Simulation summary

[SCAN] MgCd2Y3Au2Ag in Amm2, no. 38 (remark: doubtful: it includes the strain energy of another functional's geometry): energy of mixing ΔE_mix (reference states: Mg3Y3Au2Ag and Cd3Y3Au2Ag, both in space group P-62m) = -12.05 meV atom⁻¹